Simulation summary

Formula	Space group	Case	Method	Result	observed
cadmium telluride CdTe	-	-	PBE+D3(BJ)	calculated electronic band gap 0.70 eV	band gap 1.5 eV (zinc blende)
SiO2	No. 33	-	PW91	calculated electronic band gap 6.00 eV	SiO2 (quartz, P3121): band gap 9.0 eV (approximate)
Ge2Ga2O5	No. 164	-	HSE06@PBE	calculated electronic band gap 1.46 eV	-
B1 SiC	-	-	PBEsol	D(E) averaged from about 0.2 eV below to about 0.2 eV above EF 0.142 states/eV per atom; energy difference ΔE with respect to the P63mc phase 661.0 meV per atom	-
titanium nitride TiN	-	-	CHGNet 0.3.0 (machine-learned potential)	isotropic aggregate VP 8.080 km s⁻¹; aggregate shear-wave velocity VS 3.707 km s⁻¹; elastic-constant Debye temperature TD 585.6 K	longitudinal speed of sound 9.4 km/s (Brillouin scattering), transverse speed of sound 5.72 km/s (Brillouin scattering), Debye temperature 636 K (B1, calorimetric, computed per mole of metal atoms, not per mole of all atoms, low-temperature specific heat)
iron oxide Fe2O3	No. 167	+1.5% biaxial strain in the (10-10) plane	PBEsol	total magnetic moment per atom 0.40 μ_B/atom	unstrained Fe2O3 (γ): saturation moment per atom 0.46 μB (0 K)
Na2TiO3	C2/c	+0.5% uniaxial strain along [001]	PBEsol	total energy per atom referenced to zero strain 0.159 meV per atom; uniaxial stress (+ tensile, − compressive) 0.840 GPa	-
NiCoSi2P2	No. 160	-	MACE-MPA-0 (machine-learned potential)	E_form -0.29 eV per atom	-
Ru-Rh-Al compound Ru3RhAl4	No. 229	-	PBEsol	mean atomic volume 13.2 Å3/atom	-
ScSbSe2Te	No. 160	-	LDA	electron band mass 1.05 mₑ	-
scandium copper gallium oxide ScCu2GaO4	No. 164	-	MACE-MPA-0+D3(BJ) (machine-learned potential)	bulk modulus B 131 GPa	-
Al2NAs	P-4m2	-	PBE	bulk modulus B 105 GPa	-